Relaxed structures from a DFT study of Si on C's site near the interface of nitrided SiO2 on 4H-SiC(11-20)

They can include metastable forms and reference structures, such as a clean host or a free molecule. Learned potentials proposed many of the starting structures, and made any amorphous part.

A periodic cell (C67H4N12O60Si108, charge +1, net moment 1 μB), relaxed in r2SCAN:
251
Lattice="10.6618 0 0 0 10.0772 0 0.2082 1.0451 27.3764" pbc="T T T"
Si 0.953 8.008 0.446
Si 2.617 0.259 0.469
C 2.741 2.141 0.479
Si 0.99 2.91 0.627
Si 8.051 0.377 0.709
Si 10.062 5.401 0.698
Si 6.256 7.784 0.657
C 6.338 9.652 0.663
Si 6.302 2.818 0.762
Si 4.625 5.215 0.753
N 4.646 6.994 0.808
N 0.977 9.706 0.756
N 7.891 2.128 0.895
N 6.253 4.576 0.884
N 0.98 4.677 0.89
N 10.222 7.155 0.964
Si 3.286 7.922 1.423
C 3.596 9.692 2.001
Si 5.396 0.223 2.145
C 0.082 2.128 2.124
C 8.995 4.662 2.109
C 7.292 7.141 2.082
C 8.993 9.685 2.148
Si 0.088 0.245 2.165
C 5.383 2.086 2.212
Si 3.61 2.636 2.153
Si 8.952 2.764 2.162
C 3.635 4.476 2.169
Si 7.214 5.248 2.183
Si 9.074 7.795 2.185
Si 1.93 5.18 2.297
C 2.304 6.993 2.653
Si 4.176 7.123 3.562
Si 6.393 7.835 3.625
Si 2.723 0.177 3.689
Si 8.096 0.236 3.727
C 2.713 2.064 3.705
C 8.109 2.122 3.735
Si 0.94 2.713 3.739
Si 6.31 2.689 3.749
C 6.346 4.57 3.742
Si 9.853 5.249 3.741
C 0.952 9.647 3.72
C 6.304 9.698 3.695
C 0.962 4.6 3.787
Si 4.517 4.965 3.755
C 9.876 7.151 3.756
Si 1.011 7.763 3.845
C 7.136 7.145 5.232
Si 0.06 0.205 5.294
Si 5.391 0.204 5.273
C 0.061 2.097 5.283
C 5.39 2.094 5.278
Si 3.591 2.672 5.301
Si 8.951 2.735 5.296
C 3.591 4.543 5.326
C 8.949 4.627 5.278
Si 1.825 5.234 5.343
Si 7.163 5.242 5.284
Si 8.942 7.769 5.291
C 3.584 9.708 5.296
C 8.941 9.655 5.273
C 1.752 7.14 5.43
Si 3.476 7.846 5.503
C 8.046 2.11 6.826
Si 0.927 2.729 6.847
Si 6.266 2.731 6.827
C 6.269 4.624 6.823
Si 4.486 5.235 6.844
Si 9.814 5.252 6.843
Si 6.258 7.771 6.813
C 0.921 9.66 6.85
C 6.266 9.655 6.808
Si 8.046 10.291 6.826
C 2.696 2.105 6.85
C 0.925 4.613 6.858
C 4.486 7.139 6.889
C 9.775 7.146 6.852
Si 0.878 7.772 6.913
Si 2.692 10.312 6.855
C 5.37 2.113 8.355
C 10.696 2.109 8.378
Si 3.592 2.737 8.389
Si 8.921 2.733 8.385
C 3.593 4.624 8.38
C 8.921 4.62 8.373
Si 1.813 5.251 8.396
Si 7.147 5.257 8.373
C 1.811 7.147 8.406
C 7.138 7.15 8.353
Si 3.59 7.772 8.424
Si 8.906 7.774 8.387
C 3.593 9.661 8.377
C 8.921 9.663 8.37
Si 5.373 10.294 8.359
Si 10.696 10.297 8.398
C 2.697 2.113 9.928
C 8.027 2.114 9.921
Si 0.916 2.732 9.927
Si 6.251 2.741 9.903
C 0.921 4.619 9.921
C 6.257 4.63 9.906
Si 4.483 5.258 9.921
Si 9.806 5.252 9.921
C 9.814 7.149 9.907
C 4.489 7.154 9.941
Si 0.931 7.773 9.935
Si 6.262 7.779 9.902
C 0.928 9.663 9.941
C 6.259 9.666 9.888
Si 2.705 10.295 9.934
Si 8.036 10.298 9.917
C 5.366 2.129 11.43
C 1.83 7.155 11.447
C 7.159 7.163 11.426
Si 8.945 7.781 11.447
Si 5.381 10.304 11.428
C 10.688 2.11 11.458
Si 3.577 2.745 11.476
Si 8.904 2.727 11.479
C 3.602 4.636 11.452
C 8.907 4.621 11.46
Si 1.816 5.248 11.455
Si 7.135 5.267 11.451
Si 3.61 7.78 11.482
C 3.594 9.677 11.474
C 8.923 9.672 11.454
Si 10.7 10.291 11.498
Si 0.875 2.706 13.03
Si 6.238 2.756 12.989
C 0.915 4.609 12.995
C 6.251 4.645 13.024
Si 4.466 5.274 13.016
Si 9.829 5.267 12.976
C 4.536 7.156 13.035
C 9.871 7.154 12.974
Si 0.978 7.772 13.002
Si 6.3 7.782 12.99
C 6.276 9.675 12.963
Si 2.69 10.322 13.028
Si 8.052 10.283 13.026
C 2.65 2.128 13.054
C 8.004 2.11 13.052
C 0.935 9.661 13.095
N 10.557 1.991 14.338
N 5.211 2.129 14.259
N 3.476 4.611 14.326
N 1.999 7.093 14.264
N 7.307 7.125 14.284
Si 1.866 5.356 14.432
N 8.993 9.565 14.359
Si 5.336 10.445 14.387
Si 3.633 2.859 14.482
Si 7.229 5.366 14.473
Si 3.576 7.808 14.502
Si 8.918 7.805 14.453
C 3.639 9.674 14.502
Si 8.973 2.752 14.554
C 8.982 4.654 14.558
Si 10.58 10.317 14.578
H 3.131 10.03 15.409
O 6.354 10.128 15.591
O 0.898 5.14 15.743
H 8.391 2.256 15.818
O 6.451 4.919 15.813
O 9.625 7.099 15.762
Si 9.96 5.489 15.931
O 4.183 7.303 15.918
O 3.154 2.504 16.011
O 0.424 9.886 16.089
O 4.157 4.689 17.129
Si 5.74 5.051 17.239
Si 6.398 10.02 17.174
Si 3.34 3.328 17.414
O 9.518 5.046 17.424
Si 4.644 7.593 17.437
O 5.139 9.118 17.618
O 7.778 9.338 17.599
Si 0.523 9.984 17.719
O 6.409 1.409 17.801
O 5.848 6.566 17.777
O 1.889 3.604 18.037
O 0.37 1.461 18.109
O 1.959 9.462 18.25
O 6.415 4.004 18.258
O 4.22 2.521 18.522
O 3.427 7.348 18.471
O 10.084 9.157 18.591
Si 5.83 2.575 18.727
Si 0.948 2.683 18.974
Si 9.878 5.036 18.998
Si 8.527 9.289 19.023
O 0.43 6.08 19.295
Si 2.753 8.541 19.323
O 10.346 3.559 19.462
O 7.889 8.031 19.815
O 8.633 5.498 19.937
O 3.954 9.361 20.03
O 8.259 10.596 19.953
O 1.886 2.179 20.189
O 6.311 2.357 20.241
O 1.793 7.955 20.491
Si 0.674 6.824 20.717
Si 8.453 6.88 20.784
Si 7.212 1.227 20.971
O 9.919 7.429 21.236
Si 4.556 9.788 21.458
O 6.132 10.191 21.479
Si 2.353 1.881 21.681
O 3.678 0.993 21.884
O 1.069 5.741 21.865
O 8.088 1.97 22.125
O 7.511 6.639 22.069
O 1.063 1.151 22.365
O 4.345 8.535 22.467
O 2.697 3.209 22.556
O 9.749 4.12 22.652
Si 8.393 3.279 23.035
O 7.069 4.221 22.974
Si 0.239 5.184 23.138
Si 6.9 5.795 23.318
O 5.356 6.29 23.579
Si 4.981 7.87 23.782
Si 1.025 10.934 23.944
O 10.23 6.379 23.969
O 6.418 8.55 24.017
Si 2.372 3.43 24.123
O 1.304 4.618 24.213
O 2.052 9.722 24.217
O 10.196 10.68 24.453
O 8.672 2.78 24.566
O 7.747 5.997 24.703
O 1.643 2.123 24.751
O 3.674 3.719 25.026
O 8.936 8.283 25.021
O 7.598 10.53 24.993
Si 9.16 6.685 25.111
O 4.015 8.239 25.059
Si 7.47 8.938 25.146
Si 8.946 1.318 25.176
Si 2.837 9.24 25.524
O 1.661 8.483 26.39
O 3.35 10.502 26.5
Si 4.091 3.988 26.553
O 9.634 6.208 26.595
O 6.95 8.376 26.569
O 9.211 1.279 26.771
O 5.632 3.456 26.806
H 0.411 3.711 26.781
O 4.155 5.612 26.794
H 6.025 11.05 27.14

A periodic cell (C67H4N12O60Si108, charge +2), relaxed in r2SCAN:
251
Lattice="10.6618 0 0 0 10.0772 0 0.2082 1.0451 27.3764" pbc="T T T"
Si 2.61 0.222 0.498
C 2.723 2.135 0.502
Si 0.947 2.878 0.596
Si 9.956 5.364 0.647
Si 8.049 0.406 0.701
Si 6.256 7.825 0.7
Si 0.906 7.858 0.685
C 6.331 9.685 0.684
Si 6.284 2.847 0.758
N 0.886 4.637 0.827
Si 4.6 5.238 0.782
N 10.024 7.128 0.845
N 1.01 9.61 0.812
N 7.868 2.151 0.901
N 6.225 4.607 0.899
N 4.647 7.031 0.983
Si 3.457 7.914 1.896
Si 0.09 0.244 2.148
C 0.065 2.127 2.112
C 8.961 4.66 2.112
C 7.297 7.157 2.096
Si 9.037 7.799 2.139
C 3.607 9.733 2.07
C 8.99 9.698 2.137
Si 5.412 0.271 2.169
C 5.362 2.135 2.223
Si 3.576 2.682 2.155
Si 8.937 2.775 2.16
C 3.567 4.556 2.176
Si 1.82 5.241 2.18
Si 7.197 5.26 2.194
C 1.833 7.143 2.184
Si 2.705 0.229 3.701
Si 8.13 0.274 3.724
C 2.7 2.104 3.71
C 8.117 2.146 3.739
Si 0.928 2.746 3.712
C 0.949 4.645 3.737
Si 9.833 5.273 3.72
Si 4.556 7.133 3.737
C 9.84 7.177 3.73
Si 0.941 7.798 3.748
Si 6.585 7.898 3.683
C 0.945 9.68 3.724
C 6.347 9.749 3.708
Si 6.319 2.708 3.753
C 6.342 4.578 3.75
Si 4.503 4.958 3.755
Si 0.072 0.24 5.285
Si 5.417 0.233 5.274
C 0.07 2.13 5.27
C 5.392 2.116 5.278
Si 3.592 2.689 5.296
Si 8.96 2.759 5.291
C 3.583 4.557 5.318
C 8.958 4.646 5.27
Si 1.823 5.246 5.294
Si 7.183 5.258 5.286
C 1.768 7.157 5.313
C 7.232 7.165 5.284
Si 8.994 7.796 5.297
C 3.596 9.741 5.281
C 8.965 9.682 5.273
Si 3.422 7.92 5.482
C 2.708 2.126 6.845
C 8.056 2.132 6.82
Si 0.937 2.752 6.831
Si 6.277 2.75 6.824
C 0.941 4.638 6.828
C 6.278 4.646 6.816
Si 4.495 5.24 6.823
Si 9.83 5.269 6.829
C 4.505 7.153 6.798
C 9.826 7.163 6.841
Si 6.297 7.799 6.804
C 0.943 9.68 6.832
C 6.283 9.677 6.805
Si 8.066 10.316 6.82
Si 2.702 0.265 6.86
Si 0.905 7.797 6.868
C 5.385 2.131 8.35
C 7.159 7.167 8.341
C 10.711 2.128 8.362
Si 3.609 2.754 8.383
Si 8.935 2.752 8.377
C 3.609 4.643 8.363
C 8.937 4.64 8.358
Si 1.829 5.265 8.372
Si 7.162 5.273 8.366
C 1.837 7.164 8.358
Si 3.595 7.803 8.402
Si 8.934 7.794 8.373
C 3.612 9.68 8.361
C 8.941 9.681 8.358
Si 5.395 10.315 8.356
Si 10.713 10.316 8.388
C 2.714 2.13 9.918
C 8.044 2.13 9.91
Si 0.932 2.747 9.915
Si 6.268 2.756 9.9
C 0.939 4.636 9.899
C 6.274 4.644 9.895
Si 4.501 5.268 9.907
Si 9.821 5.266 9.909
C 4.512 7.167 9.897
C 9.835 7.163 9.889
Si 0.947 7.792 9.913
Si 6.29 7.798 9.893
C 0.947 9.679 9.922
C 6.278 9.682 9.879
Si 2.722 10.314 9.93
Si 8.056 10.315 9.911
C 5.384 2.142 11.422
C 10.707 2.123 11.444
C 8.926 4.634 11.447
C 3.62 4.651 11.436
Si 1.833 5.259 11.44
Si 7.152 5.278 11.446
C 1.85 7.167 11.416
C 7.178 7.175 11.413
Si 8.964 7.795 11.438
C 8.942 9.685 11.442
Si 5.401 10.319 11.423
Si 8.921 2.74 11.473
Si 3.595 2.758 11.471
Si 3.626 7.797 11.465
C 3.613 9.689 11.459
Si 10.718 10.305 11.49
C 2.67 2.14 13.043
C 8.023 2.12 13.043
Si 0.893 2.716 13.023
Si 6.254 2.766 12.988
C 0.933 4.62 12.979
C 6.268 4.655 13.015
Si 4.484 5.283 13.006
Si 9.845 5.276 12.969
C 4.554 7.167 13.01
C 9.889 7.165 12.959
Si 0.995 7.785 12.987
Si 6.321 7.793 12.983
C 6.295 9.686 12.952
Si 2.707 10.334 13.021
Si 8.07 10.295 13.021
C 0.952 9.671 13.078
N 2.018 7.1 14.237
N 10.576 1.998 14.326
N 5.227 2.136 14.255
N 3.494 4.62 14.311
N 7.325 7.131 14.272
N 9.013 9.572 14.346
Si 1.885 5.364 14.422
Si 8.935 7.812 14.45
Si 5.353 10.451 14.383
Si 8.993 2.761 14.55
Si 3.648 2.868 14.484
C 9 4.662 14.548
Si 7.242 5.371 14.474
Si 3.592 7.817 14.491
C 3.654 9.681 14.488
Si 10.601 10.323 14.576
H 3.148 10.034 15.398
O 6.365 10.108 15.578
O 0.919 5.147 15.73
O 9.648 7.103 15.749
H 8.408 2.259 15.81
O 6.455 4.916 15.804
Si 9.98 5.492 15.928
O 4.195 7.3 15.9
O 3.149 2.51 16.001
O 0.448 9.875 16.075
O 4.157 4.67 17.124
Si 5.74 5.036 17.235
Si 6.402 10.004 17.166
Si 3.337 3.311 17.424
O 9.531 5.038 17.41
Si 4.645 7.581 17.431
O 5.137 9.108 17.609
O 7.781 9.319 17.582
Si 0.533 9.956 17.715
O 6.413 1.4 17.773
O 5.849 6.553 17.764
O 0.379 1.432 18.101
O 1.893 3.567 18.07
O 6.414 3.985 18.249
O 1.962 9.428 18.255
O 4.222 2.494 18.515
O 3.425 7.321 18.454
O 10.086 9.122 18.566
Si 5.833 2.552 18.718
Si 0.936 2.644 18.994
Si 9.868 5.002 18.993
Si 8.532 9.261 19.006
O 0.428 6.027 19.31
Si 2.745 8.497 19.33
O 10.317 3.517 19.444
O 7.888 8.004 19.789
O 8.612 5.468 19.912
O 8.271 10.569 19.938
O 3.946 9.306 20.047
O 1.817 2.125 20.244
O 6.312 2.314 20.226
O 1.785 7.902 20.492
Si 0.66 6.777 20.73
Si 8.432 6.847 20.762
Si 7.213 1.184 20.955
O 9.899 7.383 21.233
Si 4.563 9.77 21.456
O 6.147 10.131 21.455
Si 2.352 1.819 21.715
O 3.74 1.021 21.844
O 1.044 5.703 21.894
O 7.466 6.611 22.031
O 8.064 1.933 22.122
O 1.165 0.972 22.447
O 4.299 8.572 22.52
O 2.639 3.159 22.591
O 9.681 4.106 22.64
O 7 4.192 22.936
Si 8.329 3.258 23.019
Si 0.182 5.146 23.145
Si 6.839 5.77 23.272
O 5.305 6.286 23.55
Si 4.956 7.865 23.8
O 10.184 6.356 23.972
O 6.409 8.52 24.023
Si 1.022 10.84 24.033
Si 2.314 3.382 24.153
O 1.197 4.526 24.24
O 10.143 10.693 24.434
O 1.904 9.573 24.493
O 8.589 2.772 24.559
O 7.68 5.965 24.663
O 1.673 2.039 24.804
O 3.609 3.753 25.048
O 7.564 10.505 25.049
Si 9.089 6.632 25.096
O 4.04 8.217 25.12
O 8.881 8.236 25.098
Si 8.903 1.32 25.171
Si 7.424 8.913 25.179
Si 2.871 9.166 25.701
Si 4.059 4.009 26.561
O 9.526 6.088 26.572
O 6.83 8.376 26.597
O 3.414 10.476 26.587
O 9.201 1.319 26.766
O 5.605 3.488 26.811
H 0.397 3.608 26.752
O 4.126 5.638 26.827
O 1.944 8.364 26.779
H 6.006 11.062 27.159

A periodic cell (C67H4N12O60Si108, charge +3, net moment 1 μB), relaxed in r2SCAN:
251
Lattice="10.6618 0 0 0 10.0772 0 0.2082 1.0451 27.3764" pbc="T T T"
Si 2.598 0.229 0.483
C 2.709 2.143 0.49
Si 0.934 2.89 0.581
Si 9.938 5.382 0.635
Si 8.038 0.419 0.687
Si 6.275 2.862 0.747
Si 4.589 5.256 0.74
Si 6.243 7.835 0.664
Si 0.892 7.873 0.674
C 6.32 9.699 0.671
N 0.865 4.649 0.821
N 0.997 9.623 0.808
N 7.858 2.165 0.899
N 6.212 4.619 0.888
N 4.636 7.041 0.871
N 10.006 7.145 0.853
Si 3.485 7.901 1.854
Si 0.08 0.259 2.139
C 0.052 2.142 2.108
Si 3.563 2.695 2.136
Si 8.925 2.794 2.15
C 8.943 4.681 2.108
C 7.258 7.178 2.106
Si 9.019 7.819 2.14
C 3.6 9.735 2.054
C 8.975 9.716 2.136
Si 5.397 0.286 2.15
C 5.35 2.152 2.217
C 3.553 4.574 2.154
Si 1.805 5.255 2.163
Si 7.175 5.281 2.181
C 1.833 7.156 2.169
Si 2.703 0.231 3.684
Si 8.12 0.298 3.715
C 2.693 2.113 3.705
C 8.099 2.173 3.736
Si 6.294 2.73 3.744
Si 0.919 2.757 3.702
C 6.314 4.618 3.746
C 0.937 4.658 3.732
Si 4.458 4.976 3.74
Si 9.82 5.289 3.71
Si 4.512 7.163 3.721
C 9.835 7.194 3.732
Si 0.948 7.813 3.734
Si 6.567 7.936 3.692
C 0.938 9.693 3.72
C 6.333 9.773 3.706
Si 0.067 0.254 5.277
Si 5.414 0.253 5.274
C 0.059 2.144 5.268
C 5.383 2.135 5.28
Si 3.581 2.7 5.29
Si 8.948 2.776 5.287
C 3.572 4.57 5.32
C 8.942 4.664 5.267
Si 1.81 5.252 5.288
Si 7.163 5.279 5.282
C 1.789 7.166 5.304
C 7.208 7.184 5.285
Si 8.986 7.817 5.29
C 3.599 9.739 5.274
C 8.954 9.701 5.271
Si 3.455 7.917 5.535
C 2.703 2.132 6.845
C 8.049 2.147 6.822
Si 0.927 2.761 6.827
Si 6.269 2.766 6.823
C 0.932 4.648 6.83
C 6.269 4.662 6.819
Si 4.483 5.254 6.83
Si 9.818 5.279 6.824
C 9.824 7.175 6.836
Si 6.289 7.815 6.821
C 0.939 9.69 6.83
C 6.277 9.692 6.809
Si 8.06 10.332 6.819
Si 2.699 0.269 6.862
C 4.499 7.167 6.857
Si 0.91 7.81 6.87
C 7.162 7.178 8.35
C 5.38 2.143 8.354
C 10.708 2.138 8.366
Si 3.602 2.762 8.386
Si 8.929 2.763 8.376
C 3.602 4.65 8.37
C 8.932 4.651 8.361
Si 1.822 5.273 8.373
Si 7.156 5.284 8.367
C 1.834 7.173 8.367
Si 3.6 7.81 8.43
Si 8.934 7.808 8.377
C 3.608 9.69 8.37
C 8.939 9.692 8.36
Si 5.392 10.329 8.359
Si 10.71 10.328 8.389
C 2.712 2.139 9.925
C 8.043 2.14 9.915
Si 0.927 2.757 9.919
Si 6.263 2.767 9.902
C 0.937 4.646 9.905
C 6.273 4.655 9.9
Si 4.496 5.277 9.914
Si 9.817 5.274 9.911
C 4.51 7.175 9.924
C 9.834 7.172 9.894
Si 0.945 7.803 9.923
Si 6.289 7.808 9.904
C 0.945 9.689 9.927
C 6.276 9.692 9.884
Si 2.721 10.326 9.937
Si 8.054 10.327 9.913
C 5.383 2.151 11.427
C 3.621 4.659 11.445
Si 1.83 5.266 11.447
C 1.85 7.173 11.425
C 7.18 7.181 11.422
Si 8.965 7.805 11.448
C 8.945 9.693 11.444
Si 5.401 10.33 11.43
C 10.707 2.133 11.452
Si 8.918 2.748 11.478
Si 3.591 2.768 11.479
C 8.927 4.643 11.454
Si 7.148 5.285 11.451
Si 3.632 7.807 11.486
C 3.611 9.698 11.47
Si 10.721 10.317 11.498
C 8.024 2.128 13.049
Si 0.892 2.724 13.033
Si 6.251 2.774 12.995
C 0.938 4.629 12.989
C 6.271 4.663 13.02
Si 4.484 5.291 13.018
Si 9.841 5.279 12.979
C 4.556 7.174 13.027
C 9.893 7.171 12.962
Si 1 7.799 13.006
Si 6.324 7.803 12.997
C 6.296 9.693 12.956
Si 2.712 10.347 13.035
Si 8.069 10.306 13.028
C 2.673 2.15 13.052
C 0.953 9.681 13.084
N 2.027 7.108 14.243
N 10.577 2.005 14.334
N 5.229 2.142 14.26
N 3.495 4.627 14.317
N 7.334 7.136 14.278
N 9.024 9.575 14.341
Si 1.889 5.372 14.437
Si 5.36 10.46 14.398
Si 3.651 2.876 14.502
Si 7.243 5.372 14.487
Si 3.601 7.828 14.516
Si 8.938 7.816 14.474
C 3.658 9.693 14.501
Si 8.993 2.768 14.563
C 9.004 4.669 14.557
Si 10.613 10.336 14.596
H 3.164 10.045 15.418
O 6.383 10.107 15.577
O 0.922 5.157 15.738
H 8.406 2.258 15.818
O 6.452 4.92 15.808
O 9.658 7.108 15.759
Si 9.984 5.494 15.949
O 4.203 7.309 15.915
O 3.152 2.517 16.011
O 0.454 9.872 16.079
O 4.162 4.676 17.125
Si 5.745 5.039 17.25
Si 6.418 10.012 17.174
Si 3.342 3.319 17.441
O 9.527 5.035 17.418
Si 4.658 7.588 17.451
O 5.152 9.116 17.609
O 7.801 9.332 17.578
Si 0.545 9.96 17.728
O 6.417 1.415 17.759
O 5.864 6.559 17.766
O 0.389 1.44 18.085
O 1.895 3.578 18.073
O 1.976 9.428 18.248
O 6.423 3.988 18.254
O 4.23 2.501 18.523
O 3.437 7.324 18.465
O 10.098 9.125 18.571
Si 5.842 2.555 18.725
Si 0.939 2.646 18.995
Si 9.867 5.001 19.007
Si 8.543 9.263 19.012
O 0.426 6.03 19.309
Si 2.752 8.502 19.339
O 10.318 3.513 19.445
O 7.893 8 19.777
O 8.609 5.466 19.919
O 8.278 10.569 19.941
O 3.953 9.314 20.046
O 1.827 2.112 20.229
O 6.322 2.31 20.228
O 1.783 7.908 20.49
Si 0.662 6.781 20.731
Si 8.432 6.851 20.764
Si 7.22 1.181 20.964
O 9.899 7.385 21.232
Si 4.569 9.771 21.461
O 6.155 10.127 21.458
Si 2.357 1.815 21.707
O 3.747 1.024 21.846
O 1.051 5.703 21.886
O 7.46 6.624 22.028
O 8.07 1.932 22.128
O 1.166 0.97 22.433
O 4.297 8.571 22.517
O 2.636 3.163 22.572
O 9.691 4.102 22.628
O 7.007 4.2 22.923
Si 8.334 3.265 23.014
Si 0.192 5.139 23.137
Si 6.836 5.775 23.266
O 5.303 6.287 23.55
Si 4.951 7.865 23.8
O 10.194 6.346 23.966
O 6.398 8.53 24.03
Si 1.023 10.84 24.019
Si 2.321 3.378 24.136
O 1.207 4.523 24.235
O 10.146 10.71 24.429
O 1.896 9.567 24.479
O 8.591 2.792 24.56
O 7.679 5.974 24.655
O 1.684 2.035 24.79
O 3.62 3.738 25.029
O 8.899 8.248 25.04
O 7.57 10.519 25.034
Si 9.091 6.642 25.073
O 4.03 8.214 25.119
Si 8.906 1.337 25.161
Si 7.446 8.925 25.153
Si 2.858 9.164 25.689
Si 4.054 4.005 26.541
O 9.512 6.114 26.562
O 6.91 8.384 26.593
O 3.397 10.476 26.58
H 0.376 3.617 26.743
O 9.197 1.331 26.762
O 5.599 3.487 26.808
O 4.114 5.632 26.802
O 1.919 8.372 26.769
H 5.999 11.082 27.146
